{"compound": "tetragonal MnNb5", "space_group": "No. 123", "method": "HSE06", "electronic density of states near the Fermi level (within about 0.2 eV) [states/eV per atom]": 0.795}
{"compound": "La2Pd6In", "space_group": "P-3m1", "method": "r²SCAN", "remark": "doubtful", "electronic density of states near the Fermi level (within about 0.2 eV) [states/eV per atom]": 0.329}
{"compound": "(110) tetragonal Cu4Ni4Pt surface", "space_group": "No. 139", "system": "10.7 Å thin film", "method": "r²SCAN", "electronic density of states near the Fermi level (within about 0.2 eV) [states/eV per atom]": 1.199}
{"compound": "(110) tetragonal AlIn4Ti5 surface", "space_group": "No. 123", "system": "8.3 Å thin film", "method": "PBEsol", "electronic density of states near the Fermi level (within about 0.2 eV) [states/eV per atom]": 1.179}
{"compound": "tetragonal Ru2V3", "space_group": "No. 123", "method": "r²SCAN+rVV10", "electronic density of states near the Fermi level (within about 0.2 eV) [states/eV per atom]": 1.053}
{"compound": "(110) tetragonal IrNi5Zn4 surface", "space_group": "No. 123", "system": "7.4 Å thin film", "method": "HSE06", "electronic density of states near the Fermi level (within about 0.2 eV) [states/eV per atom]": 0.397}
{"compound": "Ti5Zn2Al", "space_group": "I4/mmm", "system": "(100) surface, 7.9 Å film", "method": "r²SCAN", "electronic density of states near the Fermi level (within about 0.2 eV) [states/eV per atom]": 1.014}
{"compound": "PtCu2", "space_group": "I41/amd", "system": "(101) surface, 10.9 Å film", "method": "MS-PBEl", "electronic density of states near the Fermi level (within about 0.2 eV) [states/eV per atom]": 0.574}
{"compound": "(110) tetragonal Fe4MnNi5 surface", "space_group": "No. 83", "system": "3.9 Å thin film", "method": "r²SCAN", "electronic density of states near the Fermi level (within about 0.2 eV) [states/eV per atom]": 0.676, "spin polarisation near the Fermi level [%]": -53.67, "largest single-site spin moment (m_max) [μ_B]": 3.649}
{"compound": "(100) tetragonal O4VW surface", "space_group": "No. 113", "system": "9.4 Å thin film", "method": "LDA", "electronic density of states near the Fermi level (within about 0.2 eV) [states/eV per atom]": 0.385}
{"compound": "tetragonal Al3Co2Fe", "space_group": "No. 123", "method": "GAM", "electronic density of states near the Fermi level (within about 0.2 eV) [states/eV per atom]": 0.625, "spin polarisation near the Fermi level [%]": -57.18, "largest single-site spin moment (m_max) [μ_B]": 0.932}
{"compound": "TaW4Ir5", "space_group": "P4/mmm", "system": "(110) surface, 3.9 Å film", "method": "PBEsol", "electronic density of states near the Fermi level (within about 0.2 eV) [states/eV per atom]": 0.953}
{"compound": "MgCu2Zn4", "space_group": "I4/mmm", "system": "(101) surface, 7.7 Å film", "method": "HSE06", "electronic density of states near the Fermi level (within about 0.2 eV) [states/eV per atom]": 0.300}
{"compound": "(010) orthorhombic Ca3Zn4 surface", "space_group": "No. 71", "system": "6.6 Å thin film", "method": "PBEsol", "remark": "doubtful", "electronic density of states near the Fermi level (within about 0.2 eV) [states/eV per atom]": 0.762}
{"compound": "monoclinic Se3V2", "space_group": "No. 8", "method": "PBEsol", "electronic density of states near the Fermi level (within about 0.2 eV) [states/eV per atom]": 0.665, "G_VRH [GPa]": 42.43, "VRH-averaged elastic modulus E [GPa]": 106.8, "Poisson's ratio νH in the Hill approximation": 0.259, "longitudinal sound speed in the polycrystalline material [km s⁻¹]": 4.543, "shear sound speed (polycrystalline) [km s⁻¹]": 2.592}
{"compound": "(110) monoclinic BaCu4P2 surface", "space_group": "No. 12", "system": "7.6 Å thin film", "method": "PBEsol", "electronic density of states near the Fermi level (within about 0.2 eV) [states/eV per atom]": 0.344}
{"compound": "(110) tetragonal Pd3Pt5 surface", "space_group": "No. 123", "system": "7.8 Å thin film", "method": "HSE06", "electronic density of states near the Fermi level (within about 0.2 eV) [states/eV per atom]": 0.962}
{"compound": "(001) tetragonal AgS8V4 surface", "space_group": "No. 119", "system": "9.6 Å thin film", "method": "r²SCAN+D3(BJ)", "electronic density of states near the Fermi level (within about 0.2 eV) [states/eV per atom]": 0.449, "spin polarisation near the Fermi level [%]": 73.34, "largest single-site spin moment (m_max) [μ_B]": 1.516}
{"compound": "(110) tetragonal Al4NiRh2Ru surface", "space_group": "No. 99", "system": "8.4 Å thin film", "method": "r²SCAN", "electronic density of states near the Fermi level (within about 0.2 eV) [states/eV per atom]": 0.404}
{"compound": "(10-10) hexagonal Al6MnSi2 surface", "space_group": "No. 189", "system": "5.9 Å thin film", "method": "optB86b-vdW", "electronic density of states near the Fermi level (within about 0.2 eV) [states/eV per atom]": 0.405, "largest single-site spin moment (m_max) [μ_B]": 1.115}
{"compound": "(001) tetragonal SnTiZr surface", "space_group": "No. 129", "system": "7.7 Å thin film", "method": "r²SCAN+SOC", "electronic density of states near the Fermi level (within about 0.2 eV) [states/eV per atom]": 0.688}
{"compound": "(010) monoclinic C3SiTa3Ti surface", "space_group": "No. 8", "system": "7.6 Å thin film", "method": "HSE03", "electronic density of states near the Fermi level (within about 0.2 eV) [states/eV per atom]": 0.381}
{"compound": "(11-20) rhombohedral NaS2Zr surface", "space_group": "No. 166", "system": "9.1 Å thin film", "method": "TM", "electronic density of states near the Fermi level (within about 0.2 eV) [states/eV per atom]": 0.259}
{"compound": "PtGe2", "space_group": "Fm-3m", "system": "(110) surface, 10.6 Å film", "method": "r²SCAN", "electronic density of states near the Fermi level (within about 0.2 eV) [states/eV per atom]": 0.337}
{"compound": "(110) tetragonal Ag2ScZn surface", "space_group": "No. 99", "system": "9.4 Å thin film", "method": "N12", "electronic density of states near the Fermi level (within about 0.2 eV) [states/eV per atom]": 0.743}
{"compound": "Ti4CoZn3", "space_group": "P4/mmm", "system": "(110) surface, 4.3 Å film", "method": "HSEsol", "electronic density of states near the Fermi level (within about 0.2 eV) [states/eV per atom]": 0.367, "spin polarisation near the Fermi level [%]": 22.13, "largest single-site spin moment (m_max) [μ_B]": 1.612}
{"compound": "tetragonal GaRh2SiY", "space_group": "No. 129", "method": "PBEsol", "electronic density of states near the Fermi level (within about 0.2 eV) [states/eV per atom]": 0.613, "G_VRH [GPa]": 45.37, "VRH-averaged elastic modulus E [GPa]": 124.2, "single-crystal elastic constant C11 [GPa]": 198.3, "single-crystal elastic constant C12 [GPa]": 138.6, "single-crystal elastic constant C13 [GPa]": 135.8}
{"compound": "(110) tetragonal GaMg4Sn5 surface", "space_group": "No. 123", "system": "9.4 Å thin film", "method": "HISS", "remark": "doubtful", "electronic density of states near the Fermi level (within about 0.2 eV) [states/eV per atom]": 0.287}
{"compound": "Ta2PdAl3", "space_group": "P63/mmc", "system": "(10-10) surface, 13.4 Å film", "method": "r²SCAN", "electronic density of states near the Fermi level (within about 0.2 eV) [states/eV per atom]": 0.533}
{"compound": "AuInMg", "system": "(110) film, around 9 angstroms thick, outermost gold swapped out for copper", "method": "PBEsol", "electronic density of states near the Fermi level (within about 0.2 eV) [states/eV per atom]": 0.375}
{"compound": "(010) orthorhombic BaIr2Sn2 surface", "space_group": "No. 70", "system": "11.5 Å thin film", "method": "MS0", "electronic density of states near the Fermi level (within about 0.2 eV) [states/eV per atom]": 0.492}
{"compound": "Ta2Al", "system": "(101) film, about 10 Å thick, with Ga for the outermost Al", "method": "r²SCAN", "electronic density of states near the Fermi level (within about 0.2 eV) [states/eV per atom]": 0.747}